{"formula": "nickel (Ni)", "sg": "Fm-3m", "case": "open ledge with line direction [11-2] on the (111)-oriented surface, unreconstructed, one layer high, from the vicinal (465) surface with terraces 12.2 Å wide", "xc": "RPBE on rescaled PBEsol geometries", "remark": "the same calculation in r2SCAN+rVV10 missed its lab check", "energy to form one repeat length of step edge [meV]": 686, "step energy per unit length [meV/Å]": 157.7}
{"formula": "Rh", "sg": "Fm-3m", "case": "step along [1-10] on the (110) surface, unreconstructed, one layer high, from the vicinal (3 3 -1) surface with terraces 5.7 Å wide", "xc": "DFT (PBEsol)", "remark": "the same calculation in r2SCAN+rVV10 missed its lab check; not converged with the slab's thickness or the k-mesh", "energy to form one repeat length of step edge [meV]": 6, "step energy per unit length [meV/Å]": 2.2}
{"formula": "platinum (Pt)", "sg": "Fm-3m", "case": "close-packed A-step edge (square microfacet) on the (111) face, unreconstructed, one layer high, from the vicinal (335) surface with terraces 8.8 Å wide", "xc": "r²SCAN+rVV10 on rescaled PBEsol geometries", "remark": "this method missed its lab check; run without spin, though a magnetic state lies lower", "energy to form one repeat length of step edge [meV]": 364, "step energy per unit length [meV/Å]": 131.0}